formula  system  theory  remark  energy of reaction per attached molecule starting from the unfunctionalised substrate and the gas (negative if downhill) [eV]
(111) face of bare copper  ordered monolayer of the carboxylic acid C19H38O2 (R-COOH → RCOO* + ½ H2, R = octadecyl), Γ = 5.21 molecules nm⁻², 2/cell  optB88-vdW on rev-vdW-DF2 geometries  not checked against measurements  -2.83